With DFT-HSE06, we obtain for a substitutional boron impurity at the tellurium site in BiSbTe3 in P2/m (ordered alloy, site 2n, 1 × Sb + 2 × Bi at ⟨d⟩ = 3.04 Å) (remark: this charge state isn't settled) a distance from the B atom to its nearest neighbour, Te (charge -1) of 2.28 Å, a displacement of the B atom from the lattice site (charge -1) of 0.36 Å, a distance from the B atom to its nearest neighbour, Te (charge -3) of 2.25 Å and a displacement of the B atom from the lattice site (charge -3) of 0.48 Å.
With rev-vdW-DF2, we obtain for AlClF(ads) → AlF(ads) + Cl(ads) on Al-terminated NiAl(100) (remark: this method missed its lab check) an activation barrier from the adsorbed reactant of 0.23 eV.
With one-shot HSE06 on r2SCAN+rVV10 orbitals and geometries, we obtain for a free-standing (001) film of 6 cation layers cut from antipolar orthorhombic (Pbca) HfO2 (indexed on a 10.0 × 5.2 × 5.0 Å cell, bare, doped with 1 La for Hf and 1 interstitial H per 52 Å² cell, dopants in the outermost cation layer) (remark: not checked against measurements; the k-mesh can miss a band edge) an ionisation energy (face near the dopants) of 6.45 eV, an ionisation energy (far face) of 7.84 eV, an electron affinity (face near the dopants) of 1.27 eV, an electron affinity (far face) of 2.67 eV and a calculated band gap (counting any surface states) of 5.17 eV.
With DFT-PBEsol, we obtain for polar orthorhombic (Pca21) ZrO2 with Ca on 6.25% of the cation sites and compensating vacancies on 3.12% of the O sites ((111) film at 0% biaxial strain, one quasi-random Zr30Ca2O62 cell, uniform polarization reversal with oxygen crossing the cation planes, through Pbcm) (remark: not checked against measurements; the polar phase is strongly distorted) a switching barrier of 152.7 meV per formula unit, an energy of the reversed state relative to the start, with the dopants left in place of 8.3 meV per formula unit and a spontaneous polarization (half the charge switched along c) of 76.5 μC/cm².
With r2SCAN+rVV10, we obtain for the band of the Hf-Cl stretch of Cl bonded to Hf (the lower in wavenumber of 2 such; one mode per cell) at the reacting site after the step O-HfCl3* + N2H4 → O-HfCl2(NHNH2)* + HCl (earlier: HfCl4 binds at O-H and loses Cl as HCl) on α-cristobalite SiO2(101) with 4.9 single silanols per nm² (1.6 nm² cell) (remark: not checked against measurements; the product may have lower forms; less sure, as it couples to atoms that were held) an infrared intensity (per cell, field normal to the surface) of 2.1 km/mol.
With r2SCAN molecular dynamics, we obtain for the recoil ejection of AlF3 from the surface of fluorinated α-Al2O3(1-102) with 8.2 terminal F and 8.2 bridging F per nm² (outward-normal kick to the whole AlF3 group incl. shared ligands, 3 Al-O and 4 F-Al bonds to the surface, Al 1.57 Å below the highest atom, 1.22 nm² cell, 0 K) (remark: not checked against measurements) an outward kinetic energy left to the AlF3 once it has escaped (estimated after a recoil of 10.83 eV) of 1.04 eV and an outward kinetic energy left to the AlF3 once it has escaped (estimated after a recoil of 16.19 eV) of 5.66 eV.
Calculations on F on O's site next to Ti on Hf's site in HfSiO4 in I41/amd (charge -1, spin 1, about Cs symmetry, nucleus: Si with 4 O at 1.61 to 1.64 Å, 3.61 Å from the atom with the most spin) with PBEsol on HSE06 geometries (remark: the isotropic part lacks core polarization) yield an isotropic ²⁹Si hyperfine coupling a of -4.68 MHz and an axial ²⁹Si hyperfine coupling b (A∥ = a + 2b) of -0.24 MHz.
With DD-r2SCAN, we obtain for Rh on Ti's site in rutile TiO2 in P42/mnm (net spin 1 μB at charge 0 and 0 μB at charge -1) (remark: depends on the cell's size; the host also self-traps holes; such barriers missed their lab check, and real ones can be far lower) a classical capture barrier from the configuration-coordinate curves (hole capture at charge -1) of 0.17 eV and a Marcus capture barrier (hole capture at charge -1) of 0.15 eV.